## ordered Mg$_{0.5}$Zn$_{0.5}$O (Pmc2$_{1}$), Al substituting for Mg, 1 in 8
DFT (PBEsol) results
unit cell dimension a: 3.266 Å
lattice constant b: 5.605 Å
lattice parameter c: 5.186 Å
average distance from the dopant site to its 4 nearest neighbors: 1.803 Å
atomic volume change ΔΩ/Ω$_{0}$: 0.104 %

## ordered Cd$_{0.5}$Zn$_{0.5}$Se (R3m), (11$\bar{2}$0) surface plane, 8.4 Å film
DFT (PBE) results
conduction band minimum below the vacuum level: 4.19 eV

## ordered Ga$_{0.75}$Al$_{0.25}$As$_{0.25}$P$_{0.5}$Sb$_{0.25}$ (Aem2), Si substituting for Al, 1 in 4
DFT-LDA results
remark: doubtful: it includes the strain energy of another functional's geometry
substitution energy: 1.64 eV

## CuTe (cupric telluride), P substituting for Te in a sheet, 25% P
rSCAN results
remark: doubtful
density of states N(E) averaged over approximately E$_{F}$ ± 0.4 eV: 0.354 states/eV per atom

## CsRbGa2S4 (C2)
r2SCAN meta-GGA results
ΔH$_{mix}$ relative to CsGaS$_{2}$ (C2/c) and RbGaS$_{2}$ (C2/c): 3.992 meV per atom

## MoN (P63/mmc), (11-20) surface, 7.1 Å film
vdW-DF-cx results
remark: doubtful: it includes the strain energy of another functional's geometry
specific surface energy: 3.02 J/m²

## TiVGe$_{2}$Si$_{2}$ (C2), (1 0 0) surface plane, 6.2 Å film
DFT (PBEsol) results
avg. NN distance r$_{NN}$: 2.509 Å
film thickness measured between the outermost atomic centers: 4.519 Å
shortest interatomic distance d$_{min}$: 2.408 Å

## WN (P63mc), (10-10) surface, 5.0 Å film
RPBE results
remark: doubtful
density of states N(E) averaged over approximately E$_{F}$ ± 0.4 eV: 0.796 states/eV per atom